DFT results

## Ba$_2$MnO$_6$Ti in Fm$\bar{3}$m
DFT (PBEsol) results
remark: not the ground state
E$_f$: -2.8 eV atom⁻¹